## GeSn (Pmna, orthorhombic)
r2SCAN results
mean density of states in a window of roughly ±0.2 eV centred on EF: 0.068 states/eV per atom

## TiTaAgAl (Pmmm), on the lattice of TiTaRuAl
rMS-RPBEl results
mean density of states in a window of roughly ±0.2 eV centred on EF: 0.930 states/eV per atom
Fermi velocity averaged over the Fermi surface: 4.072 10⁵ m/s

## FeGa2S4 (P-42m, tetragonal)
PBEsol results
remark: not the ground state
mean density of states in a window of roughly ±0.2 eV centred on EF: 0.284 states/eV per atom
spin polarization near the Fermi level: -99.96 %
VRH shear modulus G: 30.24 GPa
Young's modulus (Voigt–Reuss–Hill average): 76.36 GPa
C11: 78.31 GPa
C12: 48.08 GPa

## Bi2N (R-3m, rhombohedral)
LDA results
mean density of states in a window of roughly ±0.2 eV centred on EF: 0.526 states/eV per atom

## IrAgCu2 (P4/mmm, tetragonal), at p = 10 GPa
MVS results
mean density of states in a window of roughly ±0.2 eV centred on EF: 0.788 states/eV per atom
Fermi velocity averaged over the Fermi surface: 3.838 10⁵ m/s

## InCu3O2 (R-3m), at 10 GPa
HSE12s+SOC results
mean density of states in a window of roughly ±0.2 eV centred on EF: 0.081 states/eV per atom

## TiGe2 (I4/mmm, tetragonal), using the MoGe2 cell parameters
HSEsol results
mean density of states in a window of roughly ±0.2 eV centred on EF: 0.645 states/eV per atom
Fermi velocity averaged over the Fermi surface: 5.825 10⁵ m/s

## In3B2AsSb4 (R3m)
vdW-DF3-opt1 results
mean density of states in a window of roughly ±0.2 eV centred on EF: 0.126 states/eV per atom

## LaPtGe3 (I4mm, tetragonal)
HSE06 results
mean density of states in a window of roughly ±0.2 eV centred on EF: 0.199 states/eV per atom

## Ni2Ag3 (R-3m, rhombohedral)
HISS results
mean density of states in a window of roughly ±0.2 eV centred on EF: 0.244 states/eV per atom
spin polarization near the Fermi level: -12.37 %

## PdAu3Zn4 (P4/mmm, tetragonal)
LDA results
mean density of states in a window of roughly ±0.2 eV centred on EF: 0.270 states/eV per atom

## W2V2CN3 (Pm, monoclinic), using the Nb2V2CN3 cell parameters
PBEsol results
mean density of states in a window of roughly ±0.2 eV centred on EF: 0.520 states/eV per atom